Simulation summary

r2SCAN meta-GGA gives B1 In2 Mn6 (P$\bar{3}$m1) a ΔE$_{f}$ of -0.07 eV atom⁻¹.
r2SCAN meta-GGA predicts that B1 O1 Ti3 (Pmn2$_{1}$) has a ΔE$_{f}$ of -1.51 eV atom⁻¹.
r2SCAN meta-GGA predicts that Cl1 La3 O4 (I$\bar{4}$m2) (spin-paired calculation) has a ΔE$_{f}$ of -3.57 eV atom⁻¹.
r2SCAN meta-GGA gives Co1 Pr1 Si1 (P4/nmm) a ΔE$_{f}$ of -0.63 eV atom⁻¹.
r2SCAN meta-GGA gives Ba1 O6 Pt3 (Cmmm) a ΔE$_{f}$ of -1.06 eV atom⁻¹.
r2SCAN+rVV10 predicts that zinc-blende GeC (F$\bar{4}$3m) has a ΔE$_{f}$ of 0.34 eV atom⁻¹.
r2SCAN meta-GGA predicts that C15 ScFe$_{2}$ has a ΔE$_{f}$ of -0.16 eV atom⁻¹.
r2SCAN meta-GGA gives Cu1 Ir16 O48 Sr7 (P31m) a ΔE$_{f}$ of -1.30 eV atom⁻¹.
r2SCAN meta-GGA gives Cd3 Ge1 Te4 (P$\bar{4}$3m) a ΔE$_{f}$ of -0.34 eV atom⁻¹.
r2SCAN+rVV10 gives AgGa15O16F16 (P2) a ΔE$_{f}$ of -2.35 eV atom⁻¹.
r2SCAN meta-GGA gives Ba2 Bi3 Gd3 O13 Te1 (C2/m) a ΔE$_{f}$ of -2.40 eV atom⁻¹.
r2SCAN+rVV10 predicts that Ca3Ni2Ge2Se3 (I4/mmm) has a ΔE$_{f}$ of -1.24 eV atom⁻¹.